Simulation summary

CrNi<sub>7</sub> (space group #225) was studied in r2SCAN, where its interband contribution to ε<sub>2</sub> at 3 eV equals 13 and its interband contribution to ε<sub>2</sub> at 5 eV equals 5.5.
Within r2SCAN, Nb<sub>2</sub>MoIr (space group #123) is found to have an average QTAIM charge of Nb of 1.06 e, an average QTAIM charge of Mo of -0.34 e and an average QTAIM charge of Ir of -1.77 e.